ordered InSe0.75S0.25 [Pm, No. 6]; MS-B86bl (remark: doubtful: it includes the strain energy of another functional's geometry); formation enthalpy -0.5 eV per atom
La2Zr2BiPb intermetallic [Imma, No. 74]; PBEsol; formation enthalpy -0.5 eV per atom
lithium hexafluorotitanate (Li2TiF6) [P-31m, No. 162]; PET-MAD-S 1.6 (machine-learned potential); formation enthalpy -3.5 eV per atom
Ta6PtSn [Pm-3]; HSE06 (remark: doubtful: it includes the strain energy of another functional's geometry); formation enthalpy -0.3 eV per atom
Cd1 Cu2 S1 Se2 Si1 Te1 [Cm, No. 8]; TPSS (remark: doubtful: it includes the strain energy of another functional's geometry); formation enthalpy -0.3 eV per atom
ScPdGa [P-6m2]; PBEsol; formation enthalpy -0.8 eV per atom
ordered Ga0.4Al0.6As [I-4m2, No. 119]; HSE06; formation enthalpy -0.6 eV per atom
Sn2Pb2S3Se [Pmmm]; MS-PBEl; formation enthalpy -0.4 eV per atom
Mg3CuGa2Al3 intermetallic [P-62m, No. 189]; rev-vdW-DF2; formation enthalpy -0.2 eV per atom
YRhTe [F-43m]; LDA; formation enthalpy -1.2 eV per atom
Ni5Pb intermetallic [R32, No. 155]; HSE06 (remark: doubtful); formation enthalpy 0.1 eV per atom
As3 B3 Ga2 Sb2 [Imm2, No. 44]; PET-MAD-S 1.6 (machine-learned potential); formation enthalpy 0.0 eV per atom
LiHfIrGe [F-43m]; BEEF-vdW; formation enthalpy -0.7 eV per atom
Al6 As1 N2 P2 Sb1 [P1, No. 1]; HSE06; formation enthalpy -0.6 eV per atom
NbPd3 intermetallic [P63/mmc, No. 194]; r2SCAN; formation enthalpy -0.4 eV per atom
Zr2Ir2BiSb [P-4m2]; r2SCAN; formation enthalpy -0.9 eV per atom